Simulation summary

Task: estimate the r2SCAN+SOC result for Sc2Zn4AlGa3 (C222, no. 21) (constrained to the Y2Zn4AlGa3 lattice).
Answer: density of states within about 0.2 eV of the Fermi level 0.256 states/eV per atom

Q: What does rVV10 give for PdAuIn (Imma) (on the lattice of NiAuIn)?
A: The density of states within about 0.2 eV of the Fermi level is 0.349 states/eV per atom.

Task: estimate the HISS result for MoTiSiC3 (P3m1, no. 156).
Answer: density of states within about 0.2 eV of the Fermi level 0.276 states/eV per atom

Q: What does r²SCAN give for Hf3Au2 (I4/mmm, no. 139)?
A: The density of states within about 0.2 eV of the Fermi level is 1.007 states/eV per atom.